Simulation summary

compound & functional & remark & result \\
\hline
InGaP$_2$ (100) [zincblende (110)] on top of CuInS$_2$ (101), fit 3 & r2SCAN+rVV10 & - & work of separation 0.840 J/m²; shortest distance across 2.15 Å; interface dipole -0.531 eV \\
R-3m NaInSe2(10-14) on Pa-3 PtAs2(110) & r2SCAN+rVV10 & - & work of separation 0.700 J/m²; shortest distance across 2.44 Å; interface dipole -0.668 eV \\
NiB (010) on top of NiSi (111) & r2SCAN+rVV10 & - & work of separation 3.17 J/m²; shortest distance across 1.94 Å; contact potential 0.490 eV \\
Fm-3m HoS(100) on Pm-3m NbIr3(100), fit 2 & r2SCAN+rVV10 & - & work of separation 2.96 J/m²; shortest distance across 2.44 Å; contact potential -2.71 eV \\
WC (10$\bar{1}$0) on top of Mg (10$\bar{1}$1), fit 3 & r2SCAN+rVV10 & - & work of separation 2.64 J/m²; shortest distance across 2.12 Å; contact potential 1.58 eV \\
rhombohedral Al$_2$O$_3$ (01$\bar{1}$2) on top of rhombohedral Ga$_2$O$_3$ (10$\bar{1}$1), fit 3 & r2SCAN+rVV10 & - & work of separation 2.01 J/m²; shortest distance across 1.83 Å; interface dipole -0.400 eV \\
PrCd (110) on top of Ca$_3$VN$_3$ (001) & r2SCAN+rVV10 & this method failed a lab check: work of separation & work of separation 1.54 J/m² \\
Mo (110) on top of TiGe$_2$ (010), fit 3 & r2SCAN+rVV10 & - & work of separation 3.50 J/m²; shortest distance across 2.47 Å; contact potential 0.201 eV \\